{"compound": "rhombohedral rubidium zirconium phosphate (RbZr2(PO4)3)", "space_group": "#167", "method": "r2SCAN", "zz component of the Rb electric-field-gradient tensor in its principal axis system [×10²¹ V/m²]": -6.51, "EFG asymmetry (Rb)": 0.00, "modulus of the rubidium nuclear quadrupole coupling e²Qq/h [MHz]": 21.0, "highest Rb NQR frequency [MHz]": 10.5, "zz component of the Zr electric-field-gradient tensor in its principal axis system [×10²¹ V/m²]": -2.38, "EFG asymmetry (Zr)": 0.00}
{"compound": "orthorhombic Ti2VO4", "space_group": "#43", "method": "r2SCAN+U", "saturation magnetization [T]": 0.16}
{"compound": "monoclinic Pb2HgSnBr8", "space_group": "#10", "method": "r2SCAN+rVV10", "mean atomic volume [Å^3/atom]": 34.0}
{"compound": "orthorhombic AgZn2Cl5", "space_group": "#63", "method": "r2SCAN+rVV10", "m*_e (∥ layers) [m0]": 0.46, "m*_DOS (electrons) [m0]": 0.45, "effective density of states at the conduction band edge at 300 K [cm⁻³]": 7.5e+18, "splitting between the lowest and second-lowest conduction bands [eV]": 0.35, "hole effective mass [m0]": 9.9, "in-plane m_h* [m0]": 8.5}